DFT results

hybrid DFT (HSE06) predicts that CaLaAg2Pb2 (space group P-3m1) has a formation enthalpy of -0.5 eV atom⁻¹.

hybrid DFT (HSE06) predicts that Co5GaC2 (space group Immm) (+1% biaxial strain in the (001) plane, other dimensions held) has a density of states N(E) averaged over approximately E_F ± 0.4 eV of 0.250 states/eV per atom, a spin polarization near the Fermi level of -3.56 % and a largest atomic spin magnetic moment of 2.013 Bohr magnetons.

DFT (PBEsol) predicts that Ta3Cr4 (space group No. 139) has a lowest zone-centre optic mode frequency (negative when imaginary) of 61.15 1/cm.

PET-OMat-S (machine-learned potential) predicts that Cs2InCl5 (space group No. 123) (+1% axial strain in the [100] direction) has a volume of 38 Å³ per atom.

GLLB-SC predicts that BeTe (space group No. 216) (+2.4% axial strain in the [110] direction) has a hole effective mass (harmonic mean over directions) of 0.302 m_e.

PET-OMat-S (machine-learned potential) gives Zr4WMn5 (space group No. 123) a lowest zone-centre optic mode frequency (negative when imaginary) of 43.62 1/cm.

HSE12s gives Au3Ag4 (space group No. 139) a density of states N(E) averaged over approximately E_F ± 0.2 eV of 0.228 states/eV per atom.

Measurements on unstrained GaAs (cubic, F-43m) find an electron mass of 0.067 m_e (300 K). DFT (LDA) gives wurtzite GaAs (space group No. 186) ((11-20) in-plane biaxial strain of -1.5%) (remark: doubtful: the result may have an error that comes from the set-up or the analysis) an effective mass of electrons of 0.06 m_e.

DFT (r2SCAN) predicts that Ag2HgSiSe3Te (space group No. 8) ((010) in-plane biaxial strain of +1.5%) has a volume of 27 Å³ per atom.

rev-vdW-DF2 gives SbNSe (space group No. 14) ((001) in-plane biaxial strain of -1%) a hole effective mass (harmonic mean over directions) of 0.260 m_e, an energy relative to the unstrained structure of 0.502 meV atom⁻¹ and a mean biaxial stress (tension positive) of -0.099 GPa.

hybrid DFT (HSE06) gives MgPb2Zn3Te6 (space group No. 156) a formation enthalpy of -0.5 eV atom⁻¹.

DFT (LDA) gives C18H4I4N4S4 (space group No. 2) (at 6 GPa) a calculated smallest direct gap of 1.030 eV.

DFT (LDA) gives LuInAl2O6 (space group No. 123) a density of states N(E) averaged over approximately E_F ± 0.2 eV of 0.103 states/eV per atom.

In experiments on Fe3Pt (ordered fcc, Pm-3m), the ordered moment is 2.7 μB (for Fe). DFT (LDA) predicts that Fe3Pt (space group No. 223) (120° spin configuration) has a density of states N(E) averaged over approximately E_F ± 0.2 eV of 1.328 states/eV per atom, a largest atomic spin magnetic moment of 2.375 Bohr magnetons and an energy difference E − E(ferromagnetic start) of 142.3 meV per Fe atom.

DFT (r2SCAN) gives SrAl2O4 (space group Ama2) an effective mass of electrons of 0.46 m_e.

MACE-MPA-0 (machine-learned potential) predicts that CaLaFe4Ge4 (space group P4/mmm) (remark: doubtful: it relaxed to a cell whose proportions differ from the given one's by over 8%; without LO-TO splitting) has a highest optical phonon frequency at Γ of 202 1/cm.